Computed values

| formula | symmetry | system | theory | remark | computed direct band gap [eV] |
|---|---|---|---|---|---|
| sodium silver selenide NaAgSe | P4/nmm, #129 | (001)-plane biaxial strain: +0.75% | DFT-PBE | doubtful: the gap is so narrow that the bands may be crossed or inverted | 0.143 |
| NaYC2O6 | C2, #5 | under uniaxial strain of +0.8% in the [100] direction | HSE06@PBE | - | 6.786 |